gaseous tetrakis(isocyanato)silane (Si(NCO)4), Si atom (bonded to 4 N), isolated molecule / RPBE ΔSCF on r2SCAN+rVV10 geometries / silicon 2p3/2 ionisation energy referred to the vacuum level and calibrated against one measured line: 109.49 eV / Si 2p3/2 BE shift from Si with 4 bonded H neighbors in SiH₄ vapor: 2.39 eV
clean CoSi₂(111) surface with Si–Co–Si trilayer termination, surface Si atom (bonded to 2 Co and Si, and to C of the adsorbate; 0.1 Å above the adsorbate-free surface's top heavy atom) beside reacted CF (split into C (on Si) and F (on Si)), coverage = 0.91/nm2 / r2SCAN ΔSCF on r2SCAN+rVV10 geometries (remark: its lab check passed, but had no case like this; other products may be lower) / Si 2p3/2 BE (vs. E_F, one-point calibration to experiment): 99.13 eV / XPS chemical shift of Si 2p3/2 from the substrate component: -0.26 eV / initial-state contribution to the Si 2p3/2 core-level shift relative to the substrate peak: -0.04 eV / Si 2p3/2 core-level shift from the substrate line (final-state part only): -0.22 eV
Ir(111) (clean surface), Si atom (in C6H18N3Si; bonded to 3 N, and to Ir of the surface) of reacted SiH(NMe2)3 (split into C6H18N3Si (on Ir) and H (on Ir)), coverage = 0.98/nm2 / RPBE ΔSCF on r2SCAN+rVV10 geometries (remark: its lab check passed, but had no case like this; other products may be lower) / Si 2p3/2 BE (vs. E_F, one-point calibration to experiment): 100.92 eV
bare Ru(0001), Si atom (in C3H9Si; bonded to 3 C, and to 3 Ru of the surface) of reacted SiMe3Cl (split into C3H9Si (on Ru) and Cl (on Ru)), coverage 0.99 per nm² / r2SCAN ΔSCF on r2SCAN+rVV10 geometries (remark: its lab check passed, but had no case like this; other products may be lower) / Si 2p3/2 BE (vs. E_F, one-point calibration to experiment): 99.66 eV
amorphous Si3N4 with 4.3 NH2 and 4.3 NH per nm², Si atom (bonded to 2 H and 2 Cl, and to N of the surface) of intact adsorbed SiH2Cl2, coverage 0.86 per nm² / PBEsol ΔSCF on r2SCAN+rVV10 geometries (remark: its lab check passed, but had no case like this; one small patch, and a learned potential made the glass; the surface is metastable, as it has a lower form) / E_B(Si 2p3/2) (adsorbate-free surface E_vac = 0, calibrated to one experimental line): 105.74 eV / XPS chemical shift of Si 2p3/2 from the substrate component: 0.63 eV
2×1-reconstructed Si(100) slab with both atoms of every dimer singly H-terminated, surface Si atom (bonded to H and 2 Si, and to Al of the adsorbate; 0.2 Å above the adsorbate-free surface's top heavy atom) beside reacted AlMe2(OiPr) (inserted into a surface Si-Si bond), coverage = 0.85/nm2 / PBEsol ΔSCF on r2SCAN+rVV10 geometries (remark: its lab check passed, but had no case like this; other products may be lower) / E_B(Si 2p3/2) (adsorbate-free surface E_vac = 0, calibrated to one experimental line): 103.65 eV / XPS chemical shift of Si 2p3/2 from the substrate component: -0.34 eV
α-cristobalite SiO₂(101) slab terminated by 2.4 Me3SiO and 2.4 OH groups per nm² of surface, surface Si atom (bonded to O and 2 C, and to F of the adsorbate; 1.3 Å below the adsorbate-free surface's top heavy atom) beside reacted NF3 (split into CH3F2N (with CH3 from the slab, with no bond to the surface) and F (on Si)), coverage = 0.61/nm2 / r2SCAN ΔSCF on r2SCAN+rVV10 geometries (remark: its lab check passed, but had no case like this; one of several forms of this termination; other products may be lower) / E_B(Si 2p3/2) (adsorbate-free surface E_vac = 0, calibrated to one experimental line): 106.76 eV / XPS chemical shift of Si 2p3/2 from the substrate component: -1.08 eV / initial-state contribution to the Si 2p3/2 core-level shift relative to the substrate peak: -1.11 eV / Si 2p3/2 core-level shift from the substrate line (final-state part only): 0.03 eV
gaseous methylsilane (SiH3Me), Si atom (bonded to 3 H and C), isolated molecule / PBEsol ΔSCF on r2SCAN+rVV10 geometries / silicon 2p3/2 ionisation energy referred to the vacuum level and calibrated against one measured line: 106.66 eV / Si 2p3/2 BE shift from Si with 4 bonded H neighbors in SiH₄ vapor: -0.44 eV
gaseous methoxytrimethylsilane (SiMe3(OMe)), Si atom (bonded to O and 3 C), isolated molecule / PBEsol ΔSCF on r2SCAN+rVV10 geometries / silicon 2p3/2 ionisation energy referred to the vacuum level and calibrated against one measured line: 106.31 eV / Si 2p3/2 BE shift from Si with 4 bonded H neighbors in SiH₄ vapor: -0.79 eV
gaseous trisilane (Si3H8), Si atom (bonded to 2 H and 2 Si), free molecule / HSE06 ΔSCF on r2SCAN+rVV10 geometries / silicon 2p3/2 ionisation energy referred to the vacuum level and calibrated against one measured line: 106.20 eV / Si 2p3/2 BE shift from Si with 4 bonded H neighbors in SiH₄ vapor: -0.90 eV
a-InGaZnO₄ with OH coverage of 6.9 nm⁻², Si atom (in H8NSi3; bonded to 3 H and N; one of 2 alike) of reacted trisilylamine (split into H8NSi3 (on O) and H (on Ga)), coverage = 0.86/nm2 / r2SCAN ΔSCF on r2SCAN+rVV10 geometries (remark: its lab check passed, but had no case like this; one small patch, and a learned potential made the glass; the surface is metastable, as it has a lower form; other products may be lower) / E_B(Si 2p3/2) (adsorbate-free surface E_vac = 0, calibrated to one experimental line): 105.93 eV
clean RuAl(110), Si atom (bonded to 3 H and N) of intact adsorbed SiH3(NEt2), coverage = 1.00/nm2 / RPBE ΔSCF on r2SCAN+rVV10 geometries (remark: its lab check passed, but had no case like this; at best metastable, as a reacted form is lower; the hole is probably overscreened in this small cell; a charge-transfer final state, so the main line may lie higher) / Si 2p3/2 BE (vs. E_F, one-point calibration to experiment): 101.34 eV
clean (010) face of orthorhombic NiSi (Pnma, shortest axis b), surface Si atom (bonded to 4 Ni and Si, and to Si of the adsorbate; 0.1 Å above the adsorbate-free surface's top heavy atom) beside intact adsorbed SiH3Cl, coverage = 0.89/nm2 / PBEsol ΔSCF on r2SCAN+rVV10 geometries (remark: its lab check passed, but had no case like this; the thin slab distorts; the surface is metastable, as it has a lower form; partly dissociated, with a bond stretched by over 18%; at best metastable, as a reacted form is lower) / Si 2p3/2 BE (vs. E_F, one-point calibration to experiment): 99.35 eV / XPS chemical shift of Si 2p3/2 from the substrate component: -0.42 eV
hydroxylated MgO(111), with 13.1 bridging OH per nm², Si atom (in C3H9Si; bonded to 3 C, and to O of the surface) of the adsorbed product of the step O-H* + SiMe3(NMe2) → O-SiMe3* + HNMe2, coverage 1.09 per nm² / r2SCAN ΔSCF on r2SCAN+rVV10 geometries (remark: its lab check passed, but had no case like this; the product may have lower forms) / E_B(Si 2p3/2) (adsorbate-free surface E_vac = 0, calibrated to one experimental line): 104.18 eV
Cu(111) (clean surface), Si atom (in CH3Cl2Si; bonded to C and 2 Cl, and to Cu of the surface) of reacted SiMeCl3 (split into CH3Cl2Si (on Cu) and Cl (on Cu)), coverage = 1.14/nm2 / RPBE ΔSCF on r2SCAN+rVV10 geometries (remark: its lab check passed, but had no case like this; other products may be lower) / Si 2p3/2 BE (vs. E_F, one-point calibration to experiment): 100.86 eV
pristine C54 TiSi₂(001), surface Si atom (bonded to 2 Si and 4 Ti, and to Si of the adsorbate; 0.1 Å below the adsorbate-free surface's top heavy atom) beside reacted trisilylamine (split into H8NSi3 (on Si and Ti) and H (on Si and Ti)), coverage = 0.64/nm2 / RPBE ΔSCF on r2SCAN+rVV10 geometries (remark: its lab check passed, but had no case like this; the thin slab distorts; the surface is metastable, as it has a lower form; other products may be lower) / Si 2p3/2 BE (vs. E_F, one-point calibration to experiment): 99.22 eV / XPS chemical shift of Si 2p3/2 from the substrate component: 0.14 eV
a-HfO₂ with OH coverage of 6.7 nm⁻², Si atom (in C3H9Si; bonded to 3 C, and to O of the surface) of the adsorbed product of the step O-H* + SiMe3(NMe2) → O-SiMe3* + HNMe2, coverage = 0.84/nm2 / r2SCAN ΔSCF on r2SCAN+rVV10 geometries (remark: its lab check passed, but had no case like this; one small patch, and a learned potential made the glass; the product may have lower forms) / E_B(Si 2p3/2) (adsorbate-free surface E_vac = 0, calibrated to one experimental line): 105.13 eV
gaseous tetramethoxysilane (Si(OMe)4), Si atom (bonded to 4 O), free molecule / PBEsol ΔSCF on r2SCAN+rVV10 geometries / silicon 2p3/2 ionisation energy referred to the vacuum level and calibrated against one measured line: 107.60 eV / Si 2p3/2 BE shift from Si with 4 bonded H neighbors in SiH₄ vapor: 0.50 eV
Rh(111) (clean surface), Si atom (bonded to 4 C) of intact adsorbed SiMe4, coverage = 1.01/nm2 / RPBE ΔSCF on r2SCAN+rVV10 geometries (remark: its lab check passed, but had no case like this; the hole is probably overscreened in this small cell) / Si 2p3/2 BE (vs. E_F, one-point calibration to experiment): 99.91 eV
bare W(110), Si atom (in C3H9Si; bonded to 3 C, and to 3 W of the surface) of reacted SiHMe3 (split into C3H9Si (on W) and H (on W)), coverage 0.88 per nm² / RPBE ΔSCF on r2SCAN+rVV10 geometries (remark: its lab check passed, but had no case like this; other products may be lower) / Si 2p3/2 BE (vs. E_F, one-point calibration to experiment): 99.90 eV
uncovered (100) face of Si₀.₅Ge₀.₅, reconstructed into asymmetric dimers with primitive (2×2) periodicity, surface Si atom (bonded to 3 Ge; 0.9 Å below the surface's top heavy atom) / r2SCAN ΔSCF on r2SCAN+rVV10 geometries (remark: one random arrangement of the alloy; less sure, as electrons probably drifted into a level that the hole pulls down) / silicon 2p3/2 ionisation energy referred to the vacuum level and calibrated against one measured line: 104.36 eV / XPS chemical shift of Si 2p3/2 from the substrate component: 0.15 eV / Si 2p3/2 core-level shift from the substrate line (final-state part only): -0.34 eV
a-Al₂O₃ with OH coverage of 7.2 nm⁻², Si atom (bonded to 2 H, and to O of the surface) of intact adsorbed SiH2, coverage = 0.90/nm2 / HSE06 ΔSCF on r2SCAN+rVV10 geometries (remark: its lab check passed, but had no case like this; one small patch, and a learned potential made the glass; the surface is metastable, as it has a lower form; at best metastable, as a reacted form is lower; a bond of the surface opens) / E_B(Si 2p3/2) (adsorbate-free surface E_vac = 0, calibrated to one experimental line): 105.16 eV
Mo(110) (clean surface), Si atom (in SiH2; bonded to 2 H, and to 4 Mo of the surface) of the adsorbed product of the step SiH2Cl* → SiH2* + Cl* (earlier: SiH2Cl2 dissociates at its bond to Cl), coverage = 0.89/nm2 / PBEsol ΔSCF on r2SCAN+rVV10 geometries (remark: its lab check passed, but had no case like this; the product may have lower forms) / Si 2p3/2 BE (vs. E_F, one-point calibration to experiment): 99.29 eV
amorphous Si2N2O with 1.7 NH2, 3.4 OH and 3.4 NH per nm², surface Si atom (bonded to 4 N; 3.4 Å below the surface's top heavy atom) / HSE06 ΔSCF on r2SCAN+rVV10 geometries (remark: its lab check passed, but had no case like this; one small patch, and a learned potential made the glass; the surface is metastable, as it has a lower form) / silicon 2p3/2 ionisation energy referred to the vacuum level and calibrated against one measured line: 106.92 eV / XPS chemical shift of Si 2p3/2 from the substrate component: 0.22 eV